r2SCAN molecular dynamics predicts that the recoil ejection of SiCl from the surface of Si(111) with an on-top H monolayer (one per top Si) plus an additional 0.9 HCl per nm² (kick along the outward normal to the group SiCl as a whole, which has 3 Si-Si bonds to the surface and whose Si lies 2.24 Å below the highest atom, 1.15 nm² cell at 0 K, one trajectory after a recoil of 9.623 eV) has a maximum atomic displacement in the slab as the SiCl clears the surface of 0.27 Å.